Calculated properties

crystal; system; method; remark; result
amorphous indium gallium zinc oxide with an atomic ratio of In:Ga:Zn = 2:1:2; O atom (bonded to 2 In, 1 Ga and 1 Zn at 1.88 to 2.34 Å), non-defective cell, melt-quench realization 2; r²SCAN with semicore states; "such values missed their lab check; a learned potential made the glass"; NQCC C_Q for ¹⁷O 1.71 MHz
the gas-phase dissociative ionization e⁻ + Zr(MeCp)Me(OMe) → Zr(MeCp)(OMe) + CH3⁺ + 2 e⁻; -; ωB97M-V//ωB97X-D3(BJ); not checked against measurements; thermochemical onset at 0 K 12.83 eV